SOGGA gives LaScO$_{3}$ (lanthanum scandium oxide) in R3c, No. 161 (remark: doubtful: it includes the strain energy of another functional's geometry) an enthalpy of formation of -3.55 eV per atom. r2SCAN predicts that Hf3TiRh4As4 in P-43m has an enthalpy of formation of -1.06 eV per atom. PET-OMat-S (machine-learned potential) predicts that ZnNiSc$_{2}$Si$_{2}$ in Pmm2, No. 25 has an enthalpy of formation of -0.68 eV per atom. PBEsol gives Al$_{3}$Pd$_{2}$Co in P-3m1, No. 164 an enthalpy of formation of -0.74 eV per atom. r2SCAN predicts that NbLaBa$_{2}$O$_{6}$ in C2/m, No. 12 has an enthalpy of formation of -3.30 eV per atom. vdW-DF-cx gives Zn$_{2}$Hg$_{2}$PbSe$_{5}$ in I-4m2, No. 119 an enthalpy of formation of -0.32 eV per atom. HSE06 gives YCo2B2 in I4/mmm (remark: doubtful: it includes the strain energy of another functional's geometry) an enthalpy of formation of -0.38 eV per atom. r2SCAN predicts that Y$_{2}$Si$_{2}$S$_{7}$ in C2/m, No. 12 has an enthalpy of formation of -1.39 eV per atom. PBEsol gives Ca2Ag3Au3Ga4 in Imm2 an enthalpy of formation of -0.40 eV per atom. LDA predicts that PbCa$_{3}$S$_{4}$ in P4/mmm, No. 123 has an enthalpy of formation of -1.92 eV per atom. WC predicts that Ta2Nb2VN5 in P3m1 (remark: doubtful: it includes the strain energy of another functional's geometry) has an enthalpy of formation of -1.32 eV per atom. WC predicts that Au$_{2}$LaGe$_{2}$ in I4/mmm, No. 139 has an enthalpy of formation of -0.66 eV per atom. optB88-vdW predicts that ZnIrTaMg in F-43m, No. 216 has an enthalpy of formation of -0.37 eV per atom. SevenNet-l3i5 (machine-learned potential) gives Bi$_{2}$PtLa in P4/nmm, No. 129 an enthalpy of formation of -0.73 eV per atom. RPA@r²SCAN gives LaNiP in I41md an enthalpy of formation of -1.19 eV per atom. BEEF-vdW gives ordered In$_{0.5}$Al$_{0.25}$Ga$_{0.25}$Se in I-42m, No. 121 an enthalpy of formation of -0.62 eV per atom. MS0 predicts that Sn$_{3}$CdPb$_{2}$S$_{6}$ in C2/m, No. 12 has an enthalpy of formation of -0.41 eV per atom. PBEsol predicts that Cs2Ag2SeTe in P-6m2 has an enthalpy of formation of -0.65 eV per atom. PBEsol predicts that Ga$_{2}$Sb$_{4}$N$_{3}$As$_{3}$ in Pmm2, No. 25 has an enthalpy of formation of 0.37 eV per atom. MS-PBEl predicts that ordered In$_{0.75}$Al$_{0.25}$Sb in R3m, No. 160 has an enthalpy of formation of -0.12 eV per atom. HSE06 gives HfCu$_{2}$P$_{2}$ in P-3m1, No. 164 an enthalpy of formation of -0.72 eV per atom. rVV10 predicts that Zr$_{3}$Se$_{4}$Te$_{2}$ in P-3m1, No. 164 has an enthalpy of formation of -1.15 eV per atom. PBEsol+D3(BJ) gives Ag$_{3}$K$_{3}$Sb$_{2}$ in R-3m, No. 166 (remark: doubtful: it includes the strain energy of another functional's geometry) an enthalpy of formation of -0.25 eV per atom. HSE06 predicts that AuRhHf$_{4}$ in P4/mmm, No. 123 has an enthalpy of formation of -0.58 eV per atom.